At the r2SCAN+U+rVV10 level, Ni3(PO4)2·8H2O (space group C2/m) shows a highest phonon frequency of 3536 cm-1, a highest longitudinal phonon frequency at gamma of 3536 cm-1, a mean phonon frequency of 995 cm-1, a Debye temperature of the mean phonon frequency of 1910 K, a widest phonon gap of 1402 cm-1 and a zero point energy of 185.1 meV/atom. According to r2SCAN+rVV10, chalcopyrite cadmium germanium arsenide (space group I4̄2d) (remark: may be too low, without LO-TO splitting) has a highest phonon frequency of 273 cm-1. According to r2SCAN, Hf₂Ag (space group I4/mmm) has a highest phonon frequency of 166 cm-1, a mean phonon frequency of 112 cm-1, a Debye temperature of the mean phonon frequency of 214 K, a widest phonon gap of 0 cm-1, a zero point energy of 20.8 meV/atom and an isochoric specific heat at 298 K of 0.157 J/(g K). According to r2SCAN+U, pyroxene SrCoGe₂O₆ has a highest phonon frequency of 877 cm-1, a highest longitudinal phonon frequency at gamma of 852 cm-1, a mean phonon frequency of 367 cm-1, a Debye temperature of the mean phonon frequency of 705 K, a widest phonon gap of 159 cm-1 and a zero point energy of 68.3 meV/atom.